Calculated properties

At the r2SCAN level, the (110) surface of IrCr (space group P4/mmm, No. 123) (13.1 Å thick layer) (remark: doubtful: the cells may be in different spin or electronic states, so their differences needn't come from the stated change) shows a net moment of 1.21 μB per atom.
At the SevenNet-0 (machine-learned potential) level, NiPd2Sc3 (space group P-3m1, No. 164) shows an elastic constant C44 of 12.48 GPa, a Poisson's ratio (Hill average) of 0.441, a longitudinal speed of sound in a polycrystal of 4.562 km/s, a transverse speed of sound in a polycrystal of 1.484 km/s and an elastic Debye temperature of 193.9 K.